{"compound": "Ru(dmbd)(CO)3 adsorbed on Al-terminated RuAl(100)", "system": "dmbd: 2,3-dimethylbutadiene", "method": "detailed balance with unit sticking on rev-vdW-DF2", "remark": "this method missed its lab check on binding energies", "log10 of the rate constant for desorption in s⁻¹ at 200 °C": 6.3, "log10 of the rate constant for desorption in s⁻¹ at 300 °C": 8.6, "log10 of the rate constant for desorption in s⁻¹ at 400 °C": 10.2}
{"compound": "wurtzite AlN", "system": "H(i)–H(i) pair, charge -1, spin 1/2, about C3v symmetry, nucleus: Al with 4 N at 1.88 to 1.89 Å, 3.83 Å from the atom with the most spin, mean of 3 alike", "method": "DD-PBE0 on HSE06 geometries", "remark": "this charge is never the stable one; the isotropic part lacks core polarization", "isotropic hyperfine parameter a for ²⁷Al [MHz]": 2.88, "b(²⁷Al) = (A∥ − A_iso)/2 [MHz]": 0.55}
{"compound": "gaseous HfCl(NH2)2", "system": "name: diamidochlorohafnium", "method": "ωB97X-D3(BJ)", "Hirshfeld charge on Hf [e]": 0.58, "Hirshfeld charge on Cl [e]": -0.25, "net charge of each amido ligand from Hirshfeld population analysis [e]": -0.16, "Hf Hirshfeld spin population": 0.94, "Cl Hirshfeld spin population": 0.02, "net Hirshfeld spin per NH2 fragment": 0.02}
{"compound": "Hf0.5Zr0.5O2:Cd (Pca2₁, 6.25% cation-site substitution, 3.12% of O sites vacant for charge balance)", "system": "zero external stress, single Hf15Zr15Cd2O62 SQS cell, concerted ferroelectric switching by O migration across the cation layers via Pbcm", "method": "r2SCAN", "remark": "the same calculation in r2SCAN+rVV10 missed its lab check; real films switch at far lower fields", "intrinsic Ec from the steepest slope of the path (forward) [MV/cm]": 18.1, "backward intrinsic coercive field (maximum-slope estimate from the switching path) [MV/cm]": 18.3}
{"compound": "Si", "space_group": "Fd-3m", "system": "ordered alloy with Pb on 1 of 16 Si sites, neutral Si15Pb cell of symmetry F-43m, in tension along [111], other stresses relaxed", "method": "HSE06 on r2SCAN geometries", "remark": "on a coarse k-mesh that may miss the band edges", "HOMO–LUMO gap at the maximum r2SCAN stress (zero if the dopant introduces carriers) [eV]": 0.07}
{"compound": "SiO2 (amorphous, 4.1 surface OH per nm²)", "system": "C atom (in a molecule with no bond to the surface; bonded to H, 2 C and Ru; C-C 1.43 to 1.52 Å, C-Ru 2.18 Å; one of 4 alike) of intact adsorbed (benzene)(1,3-cyclohexadiene)ruthenium, coverage 0.69 × 10¹⁴ cm⁻²", "method": "HSE06 ΔSCF on r2SCAN+rVV10 geometries", "remark": "its lab check passed, but had no case like this; one small patch, and a learned potential made the glass; the surface is metastable, as it has a lower form", "C 1s binding energy (referenced to the vacuum level of the adsorbate-free surface, calibrated to one measured line) [eV]": 289.24}
{"compound": "a-InGaZnO4 at a low density of 5.24 g/cm³", "system": "Ga atom (neighbours O at 1.81, 1.84 and 1.87 Å; H at 1.62 Å; nearest metal Zn at 3.13 Å; 1.6 Å from the defect) at an O vacancy holding one H (charge +1; as H on metal; the missing O was bonded to 1 In, 1 Ga and 1 Zn; nearest metals Ga at 1.6 Å, Zn at 2.1 Å, In at 2.5 Å, Zn at 3.0 Å and In at 3.6 Å)", "method": "r2SCAN", "remark": "not checked against measurements; a learned potential made the glass; without the cell's charged background, about 0.2 eV higher per unit of positive charge; with the core hole its sign may differ", "Ga 1s binding energy shift without final-state effects, relative to the Ga average in the defect-free film [eV]": 0.52, "defect-induced initial-state shift in the Ga 1s binding energy of the same atom [eV]": 0.76}
{"compound": "clean TiN(100)", "system": "surface Ti atom (bonded to 5 N, and to F of the adsorbate; 0.1 Å below the adsorbate-free surface's top heavy atom; one of 2 alike) beside intact adsorbed hexafluorobutadiene, coverage 0.86 × 10¹⁴ cm⁻²", "method": "PBEsol ΔSCF on r2SCAN+rVV10 geometries", "remark": "its lab check passed, but had no case like this; partly dissociated, with a bond stretched by over 18%; its calibration, in a metal, may not carry over; at best metastable, as a reacted form is lower", "Fermi-referenced Ti 2p3/2 XPS binding energy calibrated to a single measured peak [eV]": 455.01}